First-principles data

orthorhombic InAgSrBa (No. 38) by r2SCAN meta-GGA => minimum silver–indium bond distance d_min 2.93 Å, minimum strontium–silver bond distance d_min 3.34 Å, minimum barium–indium bond distance d_min 3.56 Å
Pd8Ga2Te (C2/m) by r2SCAN meta-GGA => minimum palladium–gallium bond distance d_min 2.46 Å, minimum palladium–tellurium bond distance d_min 2.66 Å
monoclinic PtGd4Si3 (No. 6) by r2SCAN meta-GGA => minimum Si–Si interatomic distance 2.47 Å, minimum platinum–silicon bond distance d_min 2.57 Å, minimum gadolinium–platinum bond distance d_min 2.92 Å, minimum gadolinium–silicon bond distance d_min 2.97 Å
hexagonal Fe6ZrGe6 (No. 191) by r2SCAN meta-GGA => minimum iron–germanium bond distance d_min 2.50 Å, minimum Ge–Ge interatomic distance 2.61 Å, minimum zirconium–germanium bond distance d_min 2.75 Å
triclinic MnHgI3 (No. 2) by r2SCAN+U+rVV10 => minimum Hg–Hg interatomic distance 2.61 Å, minimum manganese–iodine bond distance d_min 2.67 Å
orthorhombic Nd2Li2Ge3 (No. 63) by r2SCAN meta-GGA => minimum Ge–Ge interatomic distance 2.49 Å, minimum lithium–germanium bond distance d_min 2.58 Å, minimum lithium–neodymium bond distance d_min 3.12 Å, minimum neodymium–germanium bond distance d_min 3.13 Å
cubic Au2MgSc (No. 225) by r2SCAN meta-GGA => minimum magnesium–gold bond distance d_min 2.88 Å, minimum scandium–gold bond distance d_min 2.88 Å
triclinic NiCu2Br8 (No. 2) by r2SCAN+U+rVV10 => minimum copper–bromine bond distance d_min 2.35 Å, minimum Br–Br interatomic distance 2.44 Å, minimum nickel–bromine bond distance d_min 2.51 Å